First-principles data

Within DD-PBE0 on HSE06 geometries, a vacancy–N defect pair (V_Ga–N_As) in zincblende GaAs (charge -1, spin 1, about Cs symmetry, nucleus: As with 3 Ga at 2.44 to 2.47 Å, 3.61 Å from the atom with the most spin) (remark: the isotropic part lacks core polarization) is found to have an isotropic part of the ⁷⁵As hyperfine interaction of 198 MHz and a ⁷⁵As dipolar hyperfine coupling A_dip (A∥ = A_iso + 2A_dip) of 34.2 MHz.
Within PBEsol on HSE06 geometries, As on Si's site next to N on O's site in alpha-quartz SiO2 [P3221] (charge +1, spin 1/2, about C1 symmetry, nucleus: As with 3 O at 1.68 Å and 1 N at 1.76 Å, part of the defect, 1.76 Å from the atom with the most spin) (remark: the isotropic part lacks core polarization; in a test radical the isotropic part was over 25% off the all-electron value) is found to have an isotropic part of the ⁷⁵As hyperfine interaction of -115 MHz and a ⁷⁵As dipolar hyperfine coupling A_dip (A∥ = A_iso + 2A_dip) of -2.78 MHz.